When Ru substituting for Ti in half-Heusler TiPtGe (space group F-43m) (1 in 8) is calculated with vdW-DF2 (remark: doubtful), the computed largest gap near E_F is 0.238 eV.

We ran DD-r²SCANH on substitutional Hf on the Cd site in stannite-type CdCu2SiTe4 (1 in 4) and found that its computed largest gap near E_F is 0.365 eV and its largest local magnetic moment (spin contribution) is 0.000 Bohr magnetons.